Calculated properties

YAg2 (I4/mmm) | r2SCAN | electronic DOS in a window of about ±0.2 eV centered on the Fermi energy: 0.387 states/eV per atom | mean Fermi velocity ⟨v_F⟩: 5.997 10⁵ m/s
Zr₂CSn MAX phase, (0001) biaxial strain, ε = +1.5% | PBE | electronic DOS in a window of about ±0.2 eV centered on the Fermi energy: 0.387 states/eV per atom
Nb2WMoS6Se2, sheet, +0.75% biaxial strain in its plane | PBEsol | electronic DOS in a window of about ±0.2 eV centered on the Fermi energy: 0.532 states/eV per atom | energy relative to the unstrained structure: 1.491 meV/atom | mean normal membrane stress (tension positive): 1.109 N/m
WReSe₂Te₂ (P3m1, trigonal) | r2SCAN | electronic DOS in a window of about ±0.2 eV centered on the Fermi energy: 0.312 states/eV per atom | spin polarisation in the vicinity of the Fermi level: 91.71 % | maximum spin magnetic moment on a single atom: 1.031 μ_B
perovskite SrMoO₃ (Pm3̄m, cubic), external pressure of 2 GPa | PBE | electronic DOS in a window of about ±0.2 eV centered on the Fermi energy: 0.346 states/eV per atom
LaPd₂Sb₂ (P4/nmm, tetragonal), applied [110]–[001] shear of +1.12% | PBEsol (remark: doubtful: the cells may differ in a second way, such as a distortion that only some of them made, so their differences needn't come from the stated change) | electronic DOS in a window of about ±0.2 eV centered on the Fermi energy: 0.375 states/eV per atom
Ti₂CrSi₆ (C222, orthorhombic) | PBE | electronic DOS in a window of about ±0.2 eV centered on the Fermi energy: 0.364 states/eV per atom
NbAlB₄ (Pmmm, orthorhombic) | RPBE | electronic DOS in a window of about ±0.2 eV centered on the Fermi energy: 0.217 states/eV per atom
V₂O₅ (I4/mmm, tetragonal), external pressure of 1.5 GPa | LDA | electronic DOS in a window of about ±0.2 eV centered on the Fermi energy: 0.310 states/eV per atom
Al₃AgSn (Cm, monoclinic), external pressure of 2.5 GPa | PBEsol | electronic DOS in a window of about ±0.2 eV centered on the Fermi energy: 0.389 states/eV per atom
LiMg2 (P-3m1) | PBE+D3 | electronic DOS in a window of about ±0.2 eV centered on the Fermi energy: 0.437 states/eV per atom
TiGeSi (F222, orthorhombic) | r2SCAN+rVV10 | electronic DOS in a window of about ±0.2 eV centered on the Fermi energy: 0.340 states/eV per atom
LuYNi₄Si₄ (C2/m, monoclinic) | PBE | electronic DOS in a window of about ±0.2 eV centered on the Fermi energy: 0.601 states/eV per atom
ZrNb₄N₅ (I4/mmm, tetragonal) | PBE | electronic DOS in a window of about ±0.2 eV centered on the Fermi energy: 0.389 states/eV per atom
LaFeS3 (Pm-3m) | PBE | electronic DOS in a window of about ±0.2 eV centered on the Fermi energy: 0.768 states/eV per atom | spin polarisation in the vicinity of the Fermi level: -69.45 % | maximum spin magnetic moment on a single atom: 2.360 μ_B
AgAu₂Sn (F4̄3m, cubic) | r2SCAN | electronic DOS in a window of about ±0.2 eV centered on the Fermi energy: 0.273 states/eV per atom | mean Fermi velocity ⟨v_F⟩: 9.788 10⁵ m/s
α-Sn (Fd-3m) | LDA | electronic DOS in a window of about ±0.2 eV centered on the Fermi energy: 0.053 states/eV per atom | shear modulus (VRH average): 23.63 GPa | E_VRH: 60.48 GPa | single-crystal elastic constant C11: 68.53 GPa | single-crystal elastic constant C12: 34.46 GPa | single-crystal elastic constant C44: 29.41 GPa [measured: C11 69 GPa (gray tin, 300 K), C12 29 GPa (diamond), C44 36 GPa (gray tin (α), single crystal); Sn (I41/amd): Young's modulus 54.3 GPa (polycrystal, 291 K, cast, static or longitudinal vibrations); Sn (β (tetragonal), I41/amd): shear modulus 20.6 GPa]
NaSb (P4/mmm, tetragonal) | PBEsol (remark: doubtful) | electronic DOS in a window of about ±0.2 eV centered on the Fermi energy: 0.315 states/eV per atom
NiPbS₂ (P3̄m1, trigonal) | PBEsol | electronic DOS in a window of about ±0.2 eV centered on the Fermi energy: 0.554 states/eV per atom | mean Fermi velocity ⟨v_F⟩: 4.554 10⁵ m/s
CuInI4 (R-3m) | PBE | electronic DOS in a window of about ±0.2 eV centered on the Fermi energy: 0.887 states/eV per atom
body-centered cubic Ta | PBEsol | electronic DOS in a window of about ±0.2 eV centered on the Fermi energy: 1.305 states/eV per atom | mean Fermi velocity ⟨v_F⟩: 6.126 10⁵ m/s | shear modulus (VRH average): 72.20 GPa | single-crystal elastic constant C11: 288.2 GPa | single-crystal elastic constant C12: 167.8 GPa | single-crystal elastic constant C44: 81.53 GPa [measured: shear modulus 68.9 GPa, C11 262 GPa (bcc), C12 161 GPa (bcc), C44 81.8 GPa (bcc, single crystal, 300 K, adiabatic)]
ScBi2RuO6 (R3) | PBEsol | electronic DOS in a window of about ±0.2 eV centered on the Fermi energy: 0.480 states/eV per atom | spin polarisation in the vicinity of the Fermi level: -95.71 % | maximum spin magnetic moment on a single atom: 0.747 μ_B
CrNbCSi (R3m), -2.4% biaxial strain in the (0001) plane | PBEsol | electronic DOS in a window of about ±0.2 eV centered on the Fermi energy: 0.931 states/eV per atom | mean Fermi velocity ⟨v_F⟩: 2.680 10⁵ m/s | maximum spin magnetic moment on a single atom: 0.035 μ_B | energy relative to the unstrained structure: 13.48 meV/atom | mean biaxial stress (tension positive): -7.484 GPa | spin polarisation in the vicinity of the Fermi level: -9.77 %
ordered W₀.₅Mo₀.₅Si₂ (C2/m, monoclinic), (001) biaxial strain, ε = +1% | PW91 | electronic DOS in a window of about ±0.2 eV centered on the Fermi energy: 0.089 states/eV per atom